Calculated properties

PbMoF₆ (space group P312, no. 149), under uniaxial strain of -1.5% in the [0001] direction
functional: HSE06
maximum atom-resolved spin moment: 1.728 Bohr magnetons
E_strain: 0.300 meV atom⁻¹
uniaxial stress σ (positive in tension): -0.448 GPa

VSnS₂Se₂ (space group P3̄m1, no. 164)
functional: rev-vdW-DF2
net magnetic moment μ: 0.17 μB/atom

lithium hexafluoroplumbate (space group R3, no. 146)
functional: HSEsol
effective mass of electrons: 1.00 m0

Hg₇Se₆Te (space group R3m, no. 160)
functional: PBEsol
atomic volume: 29.8 Å³ per atom

cubic GeTiO₃
functional: GW (G₀W₀@PBE)
remark: doubtful: the step to a band edge, which was taken from another method's bands, may not hold here
median of the energy distribution of optical transitions: 5.803 eV

Zr₂Ti₄GeAs₂ (space group Amm2, no. 38), at p = 3 GPa
functional: PBEsol
atomic volume: 16.9 Å³ per atom

FeCo₈ (space group I4/mmm, no. 139), under uniaxial strain of -1% in the [110] direction
functional: PBEsol+DMFT
maximum dynamically screened moment of a d shell in the paramagnetic state: 1.682 Bohr magnetons
maximum instantaneous local moment of a d shell: 2.338 Bohr magnetons
quasi-particle mass in units of the bare band mass: 2.281

ordered In₀.₇₅Ga₀.₂₅Te₀.₅S₀.₅ (space group F222, no. 22), at p = 6 GPa
functional: r²SCAN
remark: doubtful: the k-mesh, or the interpolation on it, may be too coarse
unit-cell parameter a: 6.849 angstrom
b: 10.39 angstrom
c lattice constant: 10.89 angstrom
crystallographic density D_x: 6.289 g/cm^3
min. Ga–1NN distance: 3.169 angstrom
longest Ga bond length in the first coordination shell: 3.425 angstrom

Zn2SnSiBi4 (space group I-4)
functional: optPBE-vdW
D(E) averaged from about 0.2 eV below to about 0.2 eV above E_F: 0.103 states/eV per atom

NpB2 (space group P6/mmm)
functional: PET-OMat-S (machine-learned potential)
incompressibility: 199 GPa

Mo₃IrPtAl₃ (space group P3, no. 143), ordered P3 structure with 50% unlike-atom pairs
functional: r²SCAN
crystallographic density D_x: 10.45 g/cm^3
⟨d_NN⟩: 2.520 angstrom
unit-cell parameter a: 6.928 angstrom
c lattice constant: 8.674 angstrom

SrMg₆As₂ (space group P4/mmm, no. 123), at p = 3 GPa
functional: PBEsol
atomic volume: 21.3 Å³ per atom